Simulation summary

When a Ga atom (with a share of the trapped electrons; neighbours O at 1.86 and 1.87 Å; nearest metal Ga at 2.56 Å; 3.53 Å from the defect) at an O vacancy holding one H (charge -1; as H on metal; the missing O was bonded to 1 Ga and 2 Zn; nearest metals Ga at 1.8 Å, Zn at 2.0 Å, Zn at 2.7 Å, Ga at 3.0 Å and Ga at 3.3 Å) in amorphous InGaZnO4 generated with a cooling rate of 3 K/ps is calculated with HSE06 on r2SCAN geometries (remark: such values missed their lab check; a learned potential made the glass; metals trap two of the electrons, and in HSE06 such forms are almost never as stable as charge +1; includes a lasting rearrangement of the glass), the quadrupole coupling C_Q of ⁷¹Ga is 53.0 MHz and the field-gradient asymmetry η is 0.45.